DFT results

TiNbO4 (space group No. 14) / DFT-PBE / total magnetic moment per atom: 0.14 μ_B/atom